At the DFT-r2SCAN level, Ba3Zn5 (space group P63/mmc) shows a mean Bader effective charge Q_B of Ba of 1.06 e and a mean Bader effective charge Q_B of Zn of -0.63 e. At the DFT-r2SCAN level, WRu4Ga3 (space group R-3m) shows a mean Bader effective charge Q_B of W of 0.99 e, a mean Bader effective charge Q_B of Ru of -0.64 e and a mean Bader effective charge Q_B of Ga of 0.52 e. At the DFT-r2SCAN level, cubic intermetallic ScMoCr₄ (space group F4̄3m, cubic) shows a mean Bader effective charge Q_B of Sc of 1.49 e, a mean Bader effective charge Q_B of Mo of -0.24 e and a mean Bader effective charge Q_B of Cr of -0.31 e. At the DFT-r2SCAN level, tetragonal intermetallic Nb₅CrRu₄ (space group P4/mmm, tetragonal) shows a mean Bader effective charge Q_B of Nb of 0.99 e, a mean Bader effective charge Q_B of Cr of -0.29 e and a mean Bader effective charge Q_B of Ru of -1.16 e. According to DFT-r2SCAN, Rh4SnAs3 (space group Pm) has a mean Bader effective charge Q_B of Rh of -0.23 e, a mean Bader effective charge Q_B of Sn of 0.75 e and a mean Bader effective charge Q_B of As of 0.06 e. At the r2SCAN+rVV10 level, orthorhombic rubidium gold oxide Rb₄AuO (space group Cmcm, orthorhombic) shows a mean Bader effective charge Q_B of Rb of 0.62 e, a mean Bader effective charge Q_B of Au of -0.99 e and a mean Bader effective charge Q_B of O of -1.49 e. At the DFT-r2SCAN level, SrHf(PO4)2 (space group C2/c) shows a mean Bader effective charge Q_B of Sr of 1.73 e, a mean Bader effective charge Q_B of Hf of 2.83 e, a mean Bader effective charge Q_B of P of 3.89 e and a mean Bader effective charge Q_B of O of -1.54 e. According to r2SCAN+rVV10, monoclinic GaSi₂Te₆ (space group C2/c, monoclinic) has a mean Bader effective charge Q_B of Ga of 0.65 e, a mean Bader effective charge Q_B of Si of 0.87 e and a mean Bader effective charge Q_B of Te of -0.40 e.